Computed values

Formula & Space group & Case & Method & Remark & Result & experiment \\
\hline
ordered In0.25Ga0.75Se & P3m1 & - & LDA & - & hole mass (harmonic mean over directions) 0.136 m_e & - \\
ordered CdSe0.25Te0.75 & Pmm2 & -4.5% biaxial strain in (100), no Poisson relaxation & r²SCAN & - & hole mass (harmonic mean over directions) 0.234 m_e; mean in-plane stress, positive in tension -5.261 GPa & - \\
8H-SiC & P63mc & +1.6% biaxial strain in the (10-10) plane & GFN1-xTB (tight binding) & - & hole mass (harmonic mean over directions) 0.981 m_e & unstrained SiC (4H, P63mc): hole mass = 1 m_e (300 K) \\
magnesium lead aluminum oxide MgPbAl4O8 & F-43m & - & LDA & doubtful & hole mass (harmonic mean over directions) 1.718 m_e & - \\